subsurface interstitial S under the Pd(111) surface, 1.7 S atoms/nm², most stable site 2.15 to 4.3 Å deep / rev-vdW-DF2 (remark: this method missed its lab check on pure metals) / ΔE_abs of S vs. gas-phase H2S − H2 (negative = exothermic): 0.35 eV / E_rel with respect to S_ads: 2.27 eV
dissociation step *RuH(PF3) → *RuH + *PF3 on the (110) facet of RuAl terminated by both Al and Ru / harmonic transition-state theory on RPBE//rev-vdW-DF2 (remark: a ligand is bound by another atom than usual; the saddle has no imaginary mode on a rigid slab) / log10 k_f(200 °C) in s⁻¹: 12.2 / log10 k_f(300 °C) in s⁻¹: 12.3 / log10 k_f(400 °C) in s⁻¹: 12.4
near-interface Ge dangling bond with three Ge back-bonds at Al2O3/Ge(001), 0.7 Å into the Ge from interface 1, the upper (001) face of Ge against Al2O3, total charge 0, reaction: Ge-H + H2O → Ge-OH + H2 / HISS (remark: one path at one site in one model; an end point may not be fully relaxed; more than one step, with one saddle converged; the path dips below its start; not checked against measurements) / E_TS − E_IS: 1.33 eV
bare TiO2(110) (rutile), reaction N2H4 → NHNH2* + H* (dissociative adsorption), 1.15 nm² cell / transition-state theory on ωB97M-V//r²SCAN+rVV10 (remark: r2SCAN+rVV10 missed its lab check on barriers; sensitive to the slab's thickness) / log k (base 10, s⁻¹) referenced to the adsorbed state, T = 100 °C: 4.8 / log k (base 10, s⁻¹) referenced to the adsorbed state, T = 200 °C: 6.4 / log k (base 10, s⁻¹) referenced to the adsorbed state, T = 300 °C: 7.5 / log k (base 10, s⁻¹) referenced to the adsorbed state, T = 400 °C: 8.3
amorphous In-Ga oxide (In:Ga = 1:2), O atom (bonded to 3 Ga; 3.99 Å from the defect) at interstitial H (charge +1; as a hydroxyl; nearest metals Ga at 2.4 Å, In at 2.6 Å, In at 2.7 Å, In at 3.0 Å and Ga at 3.1 Å) / DFT (r2SCAN) (remark: not checked against measurements; a learned potential made the glass; without the cell's charged background, about 0.2 eV higher per unit of positive charge; with the core hole its sign may differ) / initial-state oxygen 1s core-electron binding energy minus its mean value in the film without defects: 0.68 eV / O 1s binding energy shift in the initial-state approximation, relative to the same atom without the defect: 0.11 eV
ceria (CeO2) (Fm-3m), interstitial B / DD-RSH-CAM / r_min(B–O), charge state q = +3: 1.35 Å / r_min(B–O), charge state q = +2: 1.35 Å / r_min(B–O), charge state q = +1: 1.34 Å
the transition state for diffusion of F into the Si/Ti-terminated C54-TiSi2(131) surface, axes a < b < c, the most weakly bound atom of an adsorbed layer of 9.5 F atoms/nm² (7 per cell), with the others left on the surface, between its most stable site on the surface and that up to 2.15 Å deep / rev-vdW-DF2 (remark: rough, as the saddle is mainly a motion of other atoms; the saddle leads to a state with another adatom moved) / lower transverse-mode frequency of fluorine in the rigid-lattice approximation: 307 cm-1 / vibrational wavenumber of F in the frozen host (upper of two modes normal to the path): 428 cm-1
2H-AlN, nearest-neighbor Li_{Al}–Be_{Al} pair, charge -1, spin 1, about C1 symmetry, nucleus: Al with 4 N at 1.88 to 1.89 Å, 1.89 Å from the atom with the most spin / hybrid DFT (HSE06) / ²⁷Al C_Q: -2.67 MHz / quadrupole asymmetry parameter: 0.46 / N↑ − N↓ in the atom's Voronoi cell: 0.001 electrons / l = 0 projected spin population in the atom's PAW sphere: -0.003 electrons / spin-up minus spin-down p occupation in the atom's PAW sphere: -0.005 electrons / d-orbital spin population in the atom's PAW sphere: 0.005 electrons
β-ZrF4(100) with one added ZrF4 unit, reaction Zr* + 4 F* + 4 NH3(g) → Zr(NH2)4(g) + 4 HF(g) at the added Zr atom (originally bonded to 6 F), 1.54 nm² cell / rev-vdW-DF2//r²SCAN+rVV10 (remark: r2SCAN+rVV10 missed its lab check on which materials etch) / ΔE_overall per atom removed: 6.46 eV
α-cristobalite SiO2(101) with 4.9 single silanols per nm², band of the Si-O stretch of OH bonded to Si (mixed with the bend of OH bonded to Si; motion of the slab's own bonds; the lower in wavenumber of 2 such; 2 modes per cell) at the reacting site before the step O-MoOCl3* + H2O → O-MoOCl2(OH)* + HCl (earlier: MoOCl4 binds at O-H and loses Cl as HCl), 1.6 nm² cell / rev-vdW-DF2 (remark: such values missed their lab check in r2SCAN+rVV10; less sure, as it couples to atoms that were held) / intensity-weighted mean harmonic frequency: 863 cm-1
Pd adatom on bare InAs(110) / r²SCAN+rVV10 (remark: this method missed its lab check on metal adatoms; the adatom is metastable, as it's lower once it enters or rearranges the surface; it lies within the top layers, so is no ordinary adatom) / ΔE_ads from the free atom (negative = exothermic): -3.697 eV
lattice diffusion of C in Mo / r²SCAN+rVV10 (remark: the same calculation in r2SCAN missed its lab check) / migration barrier of interstitial C: 1.34 eV
HfB2 (P6/mmm), carbon hopping between interstitial positions / PBEsol on rescaled r²SCAN geometries (remark: not checked against measurements) / migration energy E_m within the (001) plane excluding ZPE: 1.26 eV / E_m in the (001) plane (incl. r2SCAN ZPE): 1.20 eV
bare TiN(100) slab, one impact of a neutral 25 eV H atom, incident along the normal, on a line that passes 1.08 Å from N at the top and 1.12 Å from Ti 0.2 Å below the top, slab at 0 K / r²SCAN molecular dynamics (remark: one trajectory, not a mean; leaves out the loss to the electrons, which may be larger) / projectile–N d_min over the whole run: 0.54 Å / projectile–Ti d_min over the whole run: 0.81 Å
clean Si(001)-(2×1) with a top layer of Sb, neutral Pb atom on Si's site, 2.36 nm² cell / HSE06-D3(BJ)//r²SCAN+rVV10 (remark: r2SCAN+rVV10 missed its lab check; includes a rearrangement of the surface) / ΔE(9→3) under a dimer row, negative when favorable: 0.21 eV
amorphous In-Zn mixed oxide with a molar In-to-Zn ratio of 2:1, In atom (bonded to 5 O; 3.56 Å from the defect) at an O vacancy holding one H (charge -1; as H on metal; the missing O was bonded to 2 In and 2 Zn; nearest metals Zn at 1.8 Å, In at 1.8 Å, Zn at 2.3 Å, In at 2.3 Å and Zn at 3.3 Å) / DFT (r2SCAN) (remark: such values missed their lab check, which had only other elements; a learned potential made the glass; the structure isn't a minimum in HSE06; it may ionize in a larger cell; metals trap two of the electrons, and in HSE06 such forms are almost never as stable as charge +1) / C_Q (e²qQ/h) of ¹¹⁵In: 212 MHz / η (EFG): 0.55
TiB2 (P6/mmm), gold hopping between interstitial positions / DFT (r2SCAN) / net atomic charge of Au from Bader analysis, lowest-energy state: -1.43 e / m_Au, lowest-energy state: 0 μB / defect relaxation volume in the ground state: 27.5 Å³ / d_min(Au-B) in the lowest-energy configuration: 2.01 Å / d_min(Au-Ti) in the lowest-energy configuration: 2.51 Å
gas-phase Mo(CO)3(NH3) fragmentation yielding Mo(CO)3 and NH3 / CCSD(T)//ωB97X-D3(BJ) (remark: not checked against measurements) / bond dissociation energy (BDE) at 0 K: 1.33 eV
GaP (F-43m), Ga PKA, bonded to 4 P, 144-atom cell at 0 K, kicked about 3° off [111], 3° from pointing at a bonded neighbour, on a line that passes 0.1 Å from the P atom 2.4 Å ahead, one trajectory after a recoil of 14.3 eV / HSE06 on r²SCAN geometries (remark: not checked against measurements) / trajectory's peak potential energy above that of the defect-free crystal: 12.49 eV
Si(111) slab with every first-layer Si singly terminated by F, C atom (bonded to H and 2 C; one of 3 alike) of intact adsorbed pyridine, coverage 0.87 per nm² / r²SCAN ΔSCF on r²SCAN+rVV10 geometries (remark: not checked against measurements; an idealized termination) / initial-state part of the C 1s shift (relative to C bonded to H and 2 C in gaseous pyridine, a mean over 3 such atoms): 2.59 eV
MoS2, S PKA, 2H polytype, bonded to 3 Mo, 150-atom cell at 0 K, at r2SCAN+rVV10's lattice, kicked along [-0.18 -0.82 1 0.12], 50° from pointing at a bonded neighbour, on a line that passes 0.8 Å from the Mo atom 3.9 Å ahead, one trajectory after a recoil of 24.8 eV / PBEsol on r²SCAN geometries (remark: not checked against measurements) / trajectory's peak potential energy above that of the defect-free crystal: 19.27 eV
Hf at the Σ9 symmetric tilt grain boundary with [1-10] tilt axis and (221) habit plane in fcc Cu, one solute atom per 0.77 nm² / RPBE (remark: the same calculation in r2SCAN missed its lab check) / lowest segregation energy, referenced to a substitutional site in bulk Cu (negative values favour segregation): -0.46 eV
the gas-phase reaction AlMe2(tBu) → AlHMe2 + Me2C=CH2 / transition-state theory on ωB97M-V//PBE0-D3(BJ) (remark: not checked against measurements) / base-10 logarithm of the high-pressure limiting rate constant (in s⁻¹) at 200 °C: -2.2 / base-10 logarithm of the high-pressure limiting rate constant (in s⁻¹) at 300 °C: 0.4 / base-10 logarithm of the high-pressure limiting rate constant (in s⁻¹) at 400 °C: 2.3
ferroelectric orthorhombic HfO2, nearest-neighbor H_{i}–F_{O} pair, charge -1, spin 1/2, on the O site with 3 Hf at a mean 2.10 Å, about C1 symmetry, nucleus: Hf with 6 O at 2.10 to 2.41 Å, 1 F at 2.13 Å and 1 H at 2.19 Å, 3.52 Å from the atom with the most spin / hybrid DFT (HSE06) (remark: this charge is never the stable one; the electron may be partly the host's own) / N↑ − N↓ in the atom's Voronoi cell: 0.178 electrons / l = 0 projected spin population in the atom's PAW sphere: 0.003 electrons / spin-up minus spin-down p occupation in the atom's PAW sphere: 0.004 electrons / d-orbital spin population in the atom's PAW sphere: 0.143 electrons
Co(EtCp) adsorbed on Co/Si-terminated CoSi2(110) / rev-vdW-DF2 / closest Co(ads)–Si(surf) contact: 2.18 Å / shortest Co_ads–Co_surf distance: 2.51 Å / r_max(C–C), adsorbate-internal bonds: 1.52 Å / maximum Co-C bond length within the adsorbate: 2.10 Å
beta-SiC, Mg_{Si} center, net spin 3 μB at charge +1 and 2 μB at charge 0 / DFT (r2SCAN) (remark: such energies were too low in their lab check) / vertical emission energy for recombination of a conduction band electron with the defect in charge state +1: 1.34 eV / vertical photoionisation energy for hole release from charge state +1: 0.38 eV
Ru(0001)/a-SiO2/Ru(0001) MIM structure with 1.1 added oxygen atoms per nm², O atom (bonded to 1 Si at 1.61 Å and 1 Ru at 2.04 Å with an angle of 146°; 2.1 Å from the defect's centre; 2.0 Å into the amorphous SiO2 from the electrode's outer plane) at an O vacancy (3.8 Å into the amorphous SiO2 from the electrode's outer plane) in a stack / r²SCAN ΔSCF (remark: atoms' shifts narrowly missed their lab check; one small model of the interface; the shift's zero is unsure by a few tenths of an eV) / O 1s BE shift (reference: mean peak position in defect-free amorphous SiO2, 3–5.5 Å from the metal): -2.47 eV
bare θ-TaN(0001), ending in Ta, surface Ta atom (bonded to H and 3 N, and to C and Si of the adsorbate; 0.1 Å above the adsorbate-free surface's top heavy atom) beside reacted SiMe2(NMe2)2 (split into C4H12NSi (on Ta) and C2H6N (on Ta)), coverage 1.12 per nm² / r²SCAN on r²SCAN+rVV10 geometries (remark: the surface is metastable, as it has a lower form; other products may be lower) / Ta Bader charge (ground state): 0.89 e / Bader atomic charge q(Ta) in the core-hole final state, hole charge counted: 0.25 e
reaction Ru(acac)3* → Ru(CH3C(O)CHC(CH2)O)(acac)2* + H* on Ru(0001) precovered with 15.7 Si per nm², 1.59 nm² cell, acac: acetylacetonate / rev-vdW-DF2 (remark: this method puts whole depositions too far uphill; the search may have missed a lower arrangement of the layer) / reaction energy with each species adsorbed separately: -2.38 eV
clean Ag(111) single-crystal surface, ordered monolayer of the alcohol C10H5F17O (R-OH → RO* + ½ H2, R = 1H,1H,2H,2H-perfluorodecyl), 2.78 molecules per nm², 1 per cell / optB88-vdW on rev-vdW-DF2 geometries (remark: not checked against measurements; noisy by about 0.05 eV) / bare-substrate work function: 4.79 eV
[Zn(CH2N5)(OH)(H2O)3] dissolved in water, distorted trigonal bipyramidal, singlet, ligand bound by 1 ring N; ligand, in any protonation state: 5-aminotetrazolate / B3LYP-D4/C-PCM with no outer waters / bond distance d(O–H) for the H with the most positive atomic charge: 0.971 Å / zero point energy E_ZP: 366.9 kJ/mol / number of atoms coordinated to Zn: 5
diamond-cubic Ge (Fd-3m), nearest-neighbor C_{Ge}–C_{Ge} pair, net spin 0 μB at charge -2 and 1 μB at charge -3, in a metastable form at charge -2 / DD-r²SCAN (remark: a lower electronic state was found; the pair isn't bound at some charges; other motions may carry the capture; such barriers missed their lab check, and real ones can be far lower) / Marcus barrier for valence-band hole capture by the -3 charge state: 0.41 eV